{"formula": "Pd on Pd(100), at 345 K and 0.001 ML/s", "xc": "PBE barriers and bonds in kinetic Monte Carlo", "log10(island count per cm2)": 12.52, "relative exposed seed area (1 ML deposited) [%]": 15.4}
{"formula": "Au grown on −2%-strained Pd(100) at 273 K and a deposition rate of 0.0014 ML/s", "xc": "PBE barriers and bonds in kinetic Monte Carlo", "log10(island count per cm2)": 12.46, "relative exposed seed area (1 ML deposited) [%]": 2.77}
{"formula": "Pd/Rh(100) (T = 440 K, F = 0.1 ML/s)", "xc": "PBE barriers and bonds in kinetic Monte Carlo", "log10(island count per cm2)": 12.38, "relative exposed seed area (1 ML deposited) [%]": 11.0}
{"formula": "Rh/Rh(100) at 570 K and 0.05 ML/s", "xc": "PBE barriers and bonds in kinetic Monte Carlo", "log10(island count per cm2)": 12.46, "relative exposed seed area (1 ML deposited) [%]": 11.6}
{"formula": "Cu/Pd(100) (T = 250 K, F = 0.002 ML/s)", "xc": "PBE barriers and bonds in kinetic Monte Carlo", "log10(island count per cm2)": 13.48, "relative exposed seed area (1 ML deposited) [%]": 0.660}
{"formula": "Cu/Rh(100) (T = 330 K, F = 0.05 ML/s)", "xc": "PBE barriers and bonds in kinetic Monte Carlo", "log10(island count per cm2)": 12.88, "relative exposed seed area (1 ML deposited) [%]": 7.47}
{"formula": "Cu grown at 308 K and 0.001 ML/s on Cu(100) under a strain of +2%", "xc": "PBE barriers and bonds in kinetic Monte Carlo", "log10(island count per cm2)": 12.48, "relative exposed seed area (1 ML deposited) [%]": 4.98}